Within PBEsol + Kubo-Greenwood, Mn randomly substituted for Mo in Mo [Im3̄m, No. 229] (3.0 per 100 lattice sites, begun with parallel moments, atoms at rest, averaged over directions, two spin channels in parallel) (remark: spin mixing could raise it severalfold; functionals differ widely on it) is found to have a residual electrical resistivity of 2.5 μΩ-cm and a concentration-normalised residual resistivity of the defects of 0.83 μΩ cm per % of sites.
Ga randomly substituted for Ir in Ir [Fm3̄m, No. 225] (12.0 per 100 lattice sites, atoms at rest, averaged over directions) was studied in PBEsol + Kubo-Greenwood, where its residual electrical resistivity equals 51.3 μΩ-cm and its concentration-normalised residual resistivity of the defects equals 4.3 μΩ cm per % of sites.